Calculated properties

1. ordered MgGe<sub>0.5</sub>Si<sub>0.5</sub>N<sub>2</sub> (No. 7), temperature: 300: DFT (r2SCAN) lattice thermal conductivity in its best direction at 300 K by the Boltzmann equation in r2SCAN 58.57 W/(m K), mean lattice thermal conductivity with one isotope of each element at 300 K by the Boltzmann equation in r2SCAN 59.90 W/(m K), share of the heat-carrying phonons' scattering that is by four-phonon collisions at 300 K by the Boltzmann equation in r2SCAN 1.7 %, free path beyond which half of the heat is carried at 300 K by the Boltzmann equation in r2SCAN 274.1 nm, lattice thermal conductivity along a at 300 K by the Boltzmann equation in r2SCAN 57.67 W/(m K), lattice thermal conductivity along b at 300 K by the Boltzmann equation in r2SCAN 51.75 W/(m K)